{"formula": "CuCl2(001)", "case": "reaction Cu* + Cl* + C2H6(g) → Cu(C2H5)* + HCl(g) at a top Cu atom (originally bonded to 4 Cl), cell area 1.67 nm²", "xc": "r2SCAN+rVV10", "remark": "not checked against measurements; a lower magnetic state may exist; a state may be metastable; an electron also moves, which the equation doesn't show; its electronic state is in doubt", "ligand-uptake reaction energy [eV]": 1.46}
{"formula": "SiO2 (nitrided) on SiC (4H polytype, polar planes)", "case": "Si atom (bonded to 3 O at 1.62 to 1.63 Å and 1 C at 1.88 Å; 1.1 Å into the amorphous SiO2 from the interface at the C face (000-1) of 4H-SiC) in a stack", "xc": "HSE", "remark": "one small model of the interface", "IAO atomic charge of silicon in the electronic ground state [e]": 1.68}
{"formula": "amorphous In-Ga-Zn oxide (In:Ga:Zn = 3:2:1)", "case": "O atom (bonded to 3 In and 1 Ga; 3.02 Å from the defect) at interstitial H (charge +1; as a hydroxyl; nearest metals Ga at 2.4 Å, In at 2.6 Å, In at 2.9 Å, In at 2.9 Å and In at 3.1 Å)", "xc": "LAK on r2SCAN geometries", "remark": "such values missed their lab check; a learned potential made the glass; includes a lasting rearrangement of the glass", "¹⁷O quadrupolar coupling constant C_Q [MHz]": -2.67}
{"formula": "gaseous B(NH3)⁺", "case": "singlet, cation of: ammineboron", "xc": "ωB97X-D3(BJ)", "vibrational zero-point energy [eV]": 1.052, "lowest vibrational frequency in the harmonic approximation [cm^-1]": 692, "highest vibrational frequency in the harmonic approximation [cm^-1]": 3426}
{"formula": "perovskite BaTiO3 with 1 Ge for Ti in 8 formula units", "case": "stress-free, space group R3m, pseudocubic axes a ≤ b ≤ c", "xc": "GGA-PBEsol", "remark": "not checked against measurements; includes local shifts around the defects", "average a-axis polar displacement of titanium atoms [Å]": 0.079, "average b-axis polar displacement of titanium atoms [Å]": 0.079, "average polar displacement of Ti along c [Å]": 0.079}
{"formula": "a-Si3N4 with 4.3 NH2/nm² and 4.3 NH/nm²", "case": "reaction N-H* + Hf(OiPr)4 → N-Hf(OiPr)3* + iPrOH (Hf(OiPr)4 = tetraisopropoxohafnium), supercell area 2.33 nm², p_gas = 10 Pa", "xc": "transition-state theory on HSE06-D3(BJ)//r2SCAN+rVV10", "remark": "r2SCAN+rVV10 missed its lab check on sticking probabilities; its edge-sharing tetrahedra may be unusually reactive; one patch of a glass that a learned potential made; the slab has a lower form", "log10 of the net turnover frequency in s⁻¹ at 150 °C, neglecting competing reactions": 3.6, "log10 of the net turnover frequency in s⁻¹ at 250 °C, neglecting competing reactions": 4.0, "log10 of the net turnover frequency in s⁻¹ at 350 °C, neglecting competing reactions": 3.6, "log10 of the net turnover frequency in s⁻¹ at 450 °C, neglecting competing reactions": 2.5}
{"formula": "the aqueous cleavage of the Si-C bond of SiF3-CH3 (a cluster model of a low-k organosilicate) by HF", "case": "1 further explicit water, etchant at 1 mol/L, associative path", "xc": "B3LYP-D4/C-PCM", "remark": "this method missed its lab check", "Gibbs free energy increase at 25 °C between the two points that define the ωB97M-V barrier [kJ mol⁻¹]": 160.8}
{"formula": "the gas-phase dissociative electron attachment e⁻ + Ga(O2CH)2 → Ga(O2CH) + O2CH⁻", "xc": "B2GP-PLYP-D3(BJ)//ωB97X-D3(BJ)", "remark": "not checked against measurements", "thermochemical threshold at 0 K [eV]": -1.08}
{"formula": "amorphous InGaZnO4 of low density (4.75 g/cm³)", "case": "In atom (bonded to 4 O; to 5 O without the defect; 2.40 Å from the defect) at an O vacancy (charge +2; the missing O was bonded to 2 In and 1 Ga; nearest metals Ga at 2.0 Å, In at 2.4 Å, Zn at 2.8 Å, Ga at 2.8 Å and In at 2.8 Å)", "xc": "r²SCAN", "remark": "not checked against measurements; a learned potential made the glass; includes a lasting rearrangement of the glass; without the cell's charged background, about 0.2 eV higher per unit of positive charge; with the core hole its sign may differ", "In 1s binding energy shift in the initial-state approximation, relative to the In mean in the pristine film [eV]": 0.20, "initial-state contribution to the In 1s binding energy shift, referenced to the same atom with no defect present [eV]": 0.52}
{"formula": "amorphous In-Ga-Zn oxide (In:Ga:Zn = 2:1:1)", "case": "In atom (neighbours O at 2.04, 2.14, 2.15, 2.33 and 2.38 Å; nearest metal Ga at 3.22 Å; 4.68 Å from the defect) at interstitial H (charge 0; as H on metal; nearest metals In at 1.9 Å, Ga at 2.5 Å, In at 3.0 Å, Zn at 3.2 Å and In at 3.3 Å)", "xc": "HSE06 on r2SCAN geometries", "remark": "a learned potential made the glass; the structure isn't a minimum in HSE06; this method's Ga and In couplings were 30 to 70% too small in two measured radicals; the isotropic part lacks core polarization; this form is never the stable one in HSE06", "isotropic hyperfine parameter a for In-115 [MHz]": -73.6, "principal value of A(¹¹⁵In) with the smallest magnitude [MHz]": -71.8, "second-strongest principal hyperfine coupling to the indium-115 nucleus [MHz]": -74.2, "¹¹⁵In hyperfine interaction along the principal axis of strongest coupling [MHz]": -74.7}
{"formula": "the gas-phase abstraction AlH(CH3)2 + O → Al(CH3)2 + OH", "xc": "ωB97X-D3(BJ)", "first reactant's reacting Al–H bond length [Å]": 1.59, "Mayer bond order (MBO) of the reactive Al–H bond in the first reactant": 0.94, "Hirshfeld charge of Al in the first reactant [e]": 0.55}
{"formula": "amorphous indium-gallium oxide (1:1 In:Ga)", "case": "O atom (bonded to 1 In and 3 Ga; 2.56 Å from the defect) at interstitial H (charge -1; as H on metal; nearest metals Ga at 1.6 Å, Ga at 2.0 Å, Ga at 2.8 Å, In at 3.2 Å and In at 3.2 Å)", "xc": "r²SCAN", "remark": "such values missed their lab check; a learned potential made the glass; usually not the lowest form at this charge", "¹⁷O quadrupolar coupling constant C_Q [MHz]": 3.48, "quadrupole asymmetry parameter η": 0.73}
{"formula": "I in place of one Si atom 5.1 Å below the Si-terminated C49-TiSi2(021) surface", "case": "axes a < c < b", "xc": "RPBE on rescaled rev-vdW-DF2 geometries", "remark": "the same calculation in rev-vdW-DF2 missed its lab check on pure metals; the real surface would probably be partly covered by its own adatoms", "I_Si defect formation energy with chemical potentials fixed by gas-phase HI minus ½ H2 for I and the elemental solid for Si [eV]": 3.69}
{"formula": "amorphous In-Ga-Zn oxide (In:Ga:Zn = 1:3:6)", "case": "O atom (neighbours Ga at 1.84 Å (which has 4 O), Zn at 2.00 Å (4 O), Zn at 2.03 Å (4 O), Zn at 2.04 Å (5 O)), defect-free, quenched sample 1, 1 eV broadening, energy scale calibrated to ZnO's measured peak", "xc": "LAK with a full core hole on r2SCAN geometries", "remark": "not checked against measurements; a learned potential made the glass", "height of the only peak in the O K-edge absorption cross-section [Mb]": 1.27}
{"formula": "acid ionization [WO2(C2H4O2)(OH)2(H2O)](aq) ⇌ H⁺(aq) + [WO2(C2H3O2)(OH)2(H2O)]⁻(aq)", "case": "ligand, in any protonation state: acetate", "xc": "ωB97M-V/SMD//B3LYP-D4 with 12 explicit outer waters", "remark": "this method missed its lab check; the method's mean absolute error on like measurements is 1.6 log units", "acid ionization constant (pK_a) at 25 °C": 1.4, "standard reaction Gibbs energy at 25 °C [kJ mol⁻¹]": 7.7}
{"formula": "monoclinic O2Zr", "sg": "P2_1/c, No. 14", "case": "Re-for-Zr substitution (Re_Zr), net spin moment: 2 μB for charge -1, 1 μB for charge -2, metastable defect configuration for charge -1", "xc": "HSE", "remark": "one charge is never the lowest (negative U); the spin is unsure; such values missed their lab check", "energy released on relaxing charge state -1 from the equilibrium geometry of charge state -2 to its own [eV]": 0.98, "S (q = -1, from the q = -2 geometry)": 34, "effective mode energy in charge state -1, one-dimensional -1/-2 configuration coordinate [meV]": 23, "energy released on relaxing charge state -2 from the equilibrium geometry of charge state -1 to its own [eV]": 0.87, "S (q = -2, from the q = -1 geometry)": 26, "effective mode energy in charge state -2, one-dimensional -1/-2 configuration coordinate [meV]": 26}
{"formula": "Ir(111)-(2×2)-O (θ = 1/4, fcc sites)", "case": "surface Ir atom (bonded to 9 Ir, and to I of the adsorbate; 1.3 Å below the adsorbate-free surface's top heavy atom; one of 3 alike) beside reacted HI (split into I (on Ir) and H (on O)), coverage = 0.98/nm2", "xc": "RPBE ΔSCF on r2SCAN+rVV10 geometries", "remark": "its lab check passed, but had no case like this; other products may be lower", "binding energy of the Ir 4f7/2 photoemission line (zero at the Fermi level, calibrated using one measured line) [eV]": 60.48, "Ir 4f7/2 binding energy shift relative to the substrate peak [eV]": -0.33}
{"formula": "Mg_Nb in NbSi2(10-12) (Si-terminated, site depth 3.3 Å)", "xc": "r2SCAN+rVV10 on rescaled rev-vdW-DF2 geometries", "remark": "the same calculation in rev-vdW-DF2 missed its lab check on pure metals", "Mg-for-Nb substitution energy vs. solid magnesium and niobium [eV]": 2.75, "segregation energy relative to the equivalent site 4.1 Å below the surface (negative if this site is favored) [eV]": -0.36}
{"formula": "isolated slab of 6 cation layers cut parallel to the (001) plane of β-Ga2O3 (space group C2/m)", "case": "indexed on a 12.2 × 3.0 × 5.8 Å cell, 2×1 cell, with 2 × (O replaced by 2 F) on each face per 37 Å² cell", "xc": "r2SCAN+rVV10", "remark": "not checked against measurements", "average bond length of surface F bonded to 1 cation [Å]": 1.73, "mean q_Bader of surface F bound to 1 cation [e]": -0.69, "avg. bond length of surface F (CN = 2) [Å]": 1.92, "average Bader charge of 2-fold coordinated surface F [e]": -0.73, "avg. bond length of surface O (CN = 3) [Å]": 1.87, "average Bader charge of 3-fold coordinated surface O [e]": -1.28}
{"formula": "the reaction Ni(tmeda)* → Ni(CH3N(CH3)CH2CHN(CH3)CH3)* + H* on Si-terminated NiSi2(111)", "case": "tmeda: tetramethylethylenediamine", "xc": "rev-vdW-DF2", "length of the breaking C-H bond in the transition state [Å]": 2.09, "transition-state imaginary-mode wavenumber with immobile slab atoms, sign dropped [cm^-1]": 156, "total net Bader charge of the adsorbed species in the TS geometry [e]": -0.24, "ZPE correction to Ea,fwd [eV]": -0.22}
{"formula": "CoCp(CO)2 adsorbed on fluorinated α-Al2O3(0001), with 15.3 bridging F per nm²", "case": "coverage 0.73 per nm², intact", "xc": "HSE06-D3//r2SCAN+rVV10", "remark": "not checked against measurements", "adsorption energy E_ads (negative = exothermic) [eV]": -0.56}
{"formula": "amorphous In-Ga-Zn oxide (In:Ga:Zn = 4:1:1)", "case": "O atom (bonded to 2 In and 1 Ga; 3.50 Å from the defect) at interstitial H (charge +1; as a hydroxyl; nearest metals In at 2.5 Å, In at 2.6 Å, In at 2.8 Å, Ga at 3.1 Å and In at 3.1 Å)", "xc": "HSE06 on r2SCAN geometries", "remark": "such values missed their lab check; a learned potential made the glass", "¹⁷O quadrupolar coupling constant C_Q [MHz]": 5.00}
{"formula": "polar orthorhombic (Pca21) Hf0.5Zr0.5O2 with Ca on 3.12% of the cation sites and compensating vacancies on 1.56% of the O sites", "case": "(001) film at -3% biaxial strain, one quasi-random Zr16Hf15CaO63 cell, single domain, axis 1 the long one and 3 along the polarization as counted from fluorite", "xc": "r²SCAN", "remark": "not checked against measurements", "elastic stiffness constant C11 [GPa]": 451, "elastic stiffness constant C22 [GPa]": 391, "elastic stiffness constant C33 [GPa]": 430, "elastic stiffness constant C23 [GPa]": 160, "elastic stiffness constant C13 [GPa]": 148, "elastic stiffness constant C12 [GPa]": 215}
{"formula": "one Au atom on free-standing pristine monolayer 1H-MoSe2", "xc": "RPBE on r2SCAN+rVV10 geometries", "remark": "not checked against measurements", "through-plane migration barrier across the sheet from the landing site [eV]": 4.54}
{"formula": "the gas-phase reaction BHCl2 → BCl2 + H", "xc": "a collision-limit estimate on CCSD(T)//PBE0-D3(BJ) with Lindemann falloff", "remark": "not checked against measurements", "log10 of the upper limit to the rate constant in s⁻¹ at 300 °C in 100 Pa of N2": -27.1}
{"formula": "hydrogen interstitial near the heterointerface of an amorphous HfO2 film on amorphous SiO2", "case": "d = 3.8 Å from interface 1 into a-HfO2, bonding: 1 O (q = +1), 3 Hf (q = -1)", "xc": "TASK", "remark": "one site in one model; a metastable level in HSE06; the same calculation in HSE06 missed its lab check", "E(0/-1) − EV, with EV of amorphous HfO2 [eV]": 1.12}
{"formula": "clean Ru(0001) surface", "case": "O atom (in OS; bonded to S, and to Ru of the surface) of reacted SOCl2 (split into OS (on Ru) and 2 × Cl (on Ru)), coverage = 0.99/nm2", "xc": "r2SCAN ΔSCF on r2SCAN+rVV10 geometries", "remark": "not checked against measurements; other products may be lower", "O 1s core-electron binding energy shift (ΔCEBE) relative to O bound to S in an isolated SOCl2 molecule once the adsorbate-free substrate's work function is added [eV]": -4.33, "ΔBE_initial(O 1s) vs. O bonded to S in SOCl2(g), with Φ of the adsorbate-free surface added [eV]": -0.67, "final-state component ΔE_final of the O 1s shift from O bonded to S in SOCl2 gas, after addition of the work function of the surface without adsorbate [eV]": -3.66}
{"formula": "gas-phase dissociative electron attachment e⁻ + GaMe2F → GaMe2 + F⁻", "xc": "B2GP-PLYP-D3(BJ)//ωB97X-D3(BJ)", "remark": "not checked against measurements", "thermochemical threshold at 0 K [eV]": 2.48}
{"formula": "reaction CuCl(g) + SiH2Cl2(g) → Cu(SiHCl2)(g) + HCl(g)", "xc": "PBE0-D3(BJ)//ωB97X-D3(BJ)", "remark": "not checked against measurements", "enthalpy change from reactants to products at 298 K [kJ mol⁻¹]": 48.5}
{"formula": "the aqueous cleavage of the Si-N bond of Si(NHSiH3)2(OH)-NHSiH3 (a cluster model of silicon nitride) by OH⁻", "case": "3 further explicit waters, etchant at 1 mol/L, associative path", "xc": "ωB97M-V/SMD//B3LYP-D4", "remark": "this method missed its lab check; ωB97M-V's Si-N barriers are far below those from measured etch rates", "maximum Gibbs energy rise from the reactants or any minimum to a later transition state at 25 °C [kJ mol⁻¹]": 58.7, "log10 of the Eyring rate constant per bond (s⁻¹) at 25 °C and 1 M etchant": 2.5, "Eyring log(k2/M⁻¹ s⁻¹) per bond at 25 °C and infinite dilution": 4.1}
{"formula": "Ba-Zn-Sn compound BaZn2Sn2", "sg": "P4/nmm, No. 129", "case": "geometry optimized at the r²SCAN level", "xc": "r²SCAN", "⟨vF⟩ [×10⁵ m/s]": 10.5}
{"formula": "reactant complex of the gas-phase protolysis Si(CH3)3(N(CH3)2) + HCOOH → Si(CH3)3(OCHO) + HN(CH3)2", "case": "singlet state", "xc": "ωB97X-D3(BJ)", "entropy relative to the separated reactants at 298 K and 1 bar [J/(mol K)]": -166.3, "Hirshfeld partial charge summed over the first reactant's atoms [e]": 0.14}